[HSE06] Al5RuMo2 (#123), neutral vacancy on the ruthenium sublattice, 32-atom cell: electronic DOS in a window of about ±0.4 eV centered on the Fermi energy = 0.468 states/eV per atom
[HSEsol] BiRh2MgO6 (#146) (remark: doubtful: the average over energy may be far from the value at the Fermi level itself, and can even change the other way): electronic DOS in a window of about ±0.4 eV centered on the Fermi energy = 0.240 states/eV per atom
[HISS] NbTaC2 (#187), nitrogen atom occupying a carbon lattice site (next to 3 Nb and 2 Ta), 1 in 16 (remark: doubtful): electronic DOS in a window of about ±0.4 eV centered on the Fermi energy = 0.309 states/eV per atom
[BEEF-vdW] A15 V3Pd (Pm-3n), Rh substituting for Pd, 1 in 8: electronic DOS in a window of about ±0.4 eV centered on the Fermi energy = 1.347 states/eV per atom
[r²SCAN] Ca2AgGa6Sn (C222), Ba substituting for Ca, 1 in 6: electronic DOS in a window of about ±0.4 eV centered on the Fermi energy = 0.230 states/eV per atom
[r²SCAN] Nb3Au2 (I4/mmm): electronic DOS in a window of about ±0.4 eV centered on the Fermi energy = 0.624 states/eV per atom
[GGA-PBEsol] Cu4AgCo2 (#160), iron atom occupying a cobalt lattice site (site 1 of 2), 12.5% Fe: electronic DOS in a window of about ±0.4 eV centered on the Fermi energy = 0.710 states/eV per atom, spin polarization around the Fermi energy = -51.65 %, cell spin magnetic moment = 13.8 μ_B, largest atomic spin magnetic moment = 2.722 μ_B
[BEEF-vdW] Mg4Ga2N (I41/amd), neutral Mg vacancy (9-fold site), 28-atom cell: electronic DOS in a window of about ±0.4 eV centered on the Fermi energy = 0.259 states/eV per atom
[HSE06] W6Si3C2N (#3): electronic DOS in a window of about ±0.4 eV centered on the Fermi energy = 0.335 states/eV per atom, enthalpy of mixing ΔH_mix from the Pmm2 end members W2SiN and W2SiC = -10.48 meV/atom
[rVV10] Mg14NiSn (Amm2), neutral Sn interstitial, 32-atom cell: electronic DOS in a window of about ±0.4 eV centered on the Fermi energy = 0.409 states/eV per atom
[r²SCAN] CuYSi (#129), neutral vacancy on the yttrium sublattice, 24-atom cell: electronic DOS in a window of about ±0.4 eV centered on the Fermi energy = 0.378 states/eV per atom
[HSE06] Zn3Ag4 (#139) (remark: doubtful): electronic DOS in a window of about ±0.4 eV centered on the Fermi energy = 0.251 states/eV per atom
[GGA-PBEsol] MnAl2 (Cmcm) (remark: not the ground state): electronic DOS in a window of about ±0.4 eV centered on the Fermi energy = 0.537 states/eV per atom, spin polarization around the Fermi energy = -30.87 %, largest atomic spin magnetic moment = 1.807 μ_B
[LDA] AuZr2Hf (#123): electronic DOS in a window of about ±0.4 eV centered on the Fermi energy = 0.846 states/eV per atom
[r²SCAN+D3(BJ)] Sn4TaS6Se4 (#156), indium atom occupying a tin lattice site (site 2 of 4), 1 in 12: electronic DOS in a window of about ±0.4 eV centered on the Fermi energy = 0.394 states/eV per atom
[r²SCAN] VZrHf5N7 (#160), oxygen atom occupying a nitrogen lattice site (site 6 of 7), 14.3% O (remark: not the ground state; doubtful): electronic DOS in a window of about ±0.4 eV centered on the Fermi energy = 0.415 states/eV per atom